First-principles data

With rVV10, we obtain for triclinic C6H5FN2 (P-1) (remark: doubtful) a harmonic mean of the directional hole effective masses of 4.404 m_0.
With DFT-r2SCAN, we obtain for tetragonal cesium thallium chloride Cs2TlCl5 (I4mm) an effective mass of electrons of 0.70 m_0.
Calculations on YRu (Pm-3m) (-1.5% uniaxial strain along [111]) with AM05 yield a V/N of 18.8 Å³/atom.
With DFT-r2SCAN, we obtain for monoclinic V2Mo5 intermetallic (C2/m) a V/N of 14.9 Å³/atom.
Calculations on trigonal cesium lithium chromium bromide Cs2LiCrBr6 (P-3m1) (spins up-up-down) with MS-PBEl yield a largest local magnetic moment (spin contribution) of 2.965 Bohr magnetons and an E − E(FM start) of -0.566 meV per Cr atom.
Calculations on Y2ScGaN4 (C2/m) with DFT-PBEsol yield a calculated E_gap of 0.49 eV.
Calculations on triclinic C4N5Se3 (P-1) (on the lattice of C4N5S3) with r²SCAN+D3(BJ)-ATM+SOC yield a mean density of states in a window of roughly ±0.4 eV centred on E_F of 0.172 states/eV per atom.
With PET-MAD-S 1.6 (machine-learned potential), we obtain for Sr4Cd3Ga (Pmm2) a polycrystalline shear modulus in the Voigt-Reuss-Hill approximation of 10.57 GPa, a Young's modulus E in the Hill approximation of 27.83 GPa, a Poisson's ratio (Voigt–Reuss–Hill average) of 0.316, a longitudinal sound speed in the polycrystalline material of 2.939 km/s, a shear sound speed (polycrystalline) of 1.524 km/s and an elastic-constant Debye temperature T_D of 155.9 K.
Calculations on monoclinic SbSe2 (C2/m) (+2% biaxial strain in the (001) plane) with PET-OMat-S+D3(BJ) (machine-learned potential) yield an E(ε) − E(0) of 3.482 meV per atom and an average in-plane stress (σ_xx + σ_yy)/2 (tensile > 0) of 0.980 GPa.
Calculations on MnFe2Ga3 (Cmmm) with DFT-PBEsol yield a mean density of states in a window of roughly ±0.2 eV centred on E_F of 0.776 states/eV per atom, a spin polarization P close to the Fermi level of -60.81 % and a largest local magnetic moment (spin contribution) of 2.362 Bohr magnetons.
Calculations on UIr3 (Pm-3m) with HISS yield a calculated E_gap of 0.00 eV. Experiment gives it a band gap of 0 eV (AuCu3 type, a metal, no gap).
With HSE06+D3, we obtain for monoclinic indium gallium aluminum telluride InGaAlTe3 (Cm) (+2.4% biaxial strain in the (001) plane) a calculated direct band gap of 1.830 eV, an E(ε) − E(0) of 4.862 meV per atom and an average in-plane stress (σ_xx + σ_yy)/2 (tensile > 0) of 0.961 GPa.
With DFT-r2SCAN, we obtain for orthorhombic calcium iron nickel silicide CaFeNiSi2 (F222) a ρ_calc of 4.664 g/cm³, a mean distance to the closest neighbouring atom of 2.406 Å, a unit-cell edge length a of 5.499 Å, a unit-cell edge length b of 9.910 Å and a c of 16.52 Å.
With DFT-PBEsol, we obtain for cubic AgBN4Si4 (P-43m) (remark: doubtful) an ε_s of 10.5.
Calculations on orthorhombic SrNiGa2 intermetallic (Cmcm) with SevenNet-l3i5 (machine-learned potential) (remark: without LO-TO splitting) yield a top zone-centre optical mode of 200 cm^-1.
Calculations on tetragonal Sr4CaZn intermetallic (P4/mmm) with rev-vdW-DF2 yield a mean density of states in a window of roughly ±0.2 eV centred on E_F of 1.144 states/eV per atom.
With r²SCAN+D3(BJ), we obtain for monoclinic hafnium tantalum platinum sulfide HfTa2Pt2S10 (C2/m) (at 3 GPa) a mean density of states in a window of roughly ±0.4 eV centred on E_F of 0.284 states/eV per atom.
With GW (G0W0@PBEsol), we obtain for nitinol austenite a mean density of states in a window of roughly ±0.2 eV centred on E_F of 1.218 states/eV per atom and an avg. Fermi velocity v_F of 3.671 10⁵ m/s.
Calculations on rhombohedral ordered GaSe0.5S0.5 (R3m) (R3m order with 50% unlike pairs) with MS-B86bl yield a calculated E_gap of 1.65 eV.
Calculations on Ti2Mo3 (R-3m) with MACE-MPA-0 (machine-learned potential) yield a V/N of 15.9 Å³/atom.
With SCAN, we obtain for trigonal C3SiTaV (P3m1) a ΔE_f of 0.02 eV/atom.
With WC, we obtain for orthorhombic NiRh2Cu5 intermetallic (Pmmm) a mean density of states in a window of roughly ±0.2 eV centred on E_F of 1.087 states/eV per atom.
With DFT-PBEsol, we obtain for hexagonal manganese cobalt phosphide MnCoP (P-62m) a lowest optical-branch frequency at the BZ center (negative for an imaginary mode) of 174.3 cm^-1.
With HSE06+D3, we obtain for monoclinic Br6C2Zn (P2_1/c) (at 2 GPa) a calculated direct band gap of 3.649 eV and a harmonic mean of the directional hole effective masses of 1.080 m_0.